Calculated properties

LAK on r2SCAN geometries gives an O atom (bonded to 3 In and 1 Ga; 2.65 Å from the defect) at an O vacancy holding one H (charge -1; as H on metal; the missing O was bonded to 1 In, 1 Ga and 1 Zn; nearest metals Zn at 1.6 Å, In at 2.0 Å, Ga at 2.5 Å, Zn at 3.1 Å and Zn at 3.5 Å) in melt-quenched amorphous InGaZnO4 (quench rate 270 K/ps) (remark: such values missed their lab check; a learned potential made the glass; it may ionize in a larger cell; metals trap two of the electrons, and in HSE06 such forms are almost never as stable as charge +1; includes a lasting rearrangement of the glass) a quadrupole coupling C_Q of ¹⁷O of -2.83 MHz.